{"compound": "V₅MoNi₂", "space_group": "P-4m2", "method": "PBEsol", "density [g/cm³]": 7.722, "mean distance to the nearest neighbour [Å]": 2.375, "lattice constant a [Å]": 4.639, "lattice constant c [Å]": 4.676, "mean distance from V to its 14 nearest neighbours [Å]": 2.702, "mean distance from Mo to its 14 nearest neighbours [Å]": 2.710}
{"compound": "Y₂Cl₂I₃Br", "space_group": "P1", "method": "r2SCAN+D3(BJ)", "volume [Å³/atom]": 39}
{"compound": "MoTi₂Al", "space_group": "Fm-3m", "method": "r2SCAN", "remark": "without LO-TO splitting", "top optical phonon [cm-1]": 343}
{"compound": "RhPd", "space_group": "I4₁/amd", "method": "PET-OMat-S (machine-learned potential)", "lowest optical phonon at the zone centre (negative if imaginary) [cm⁻¹]": 147.6}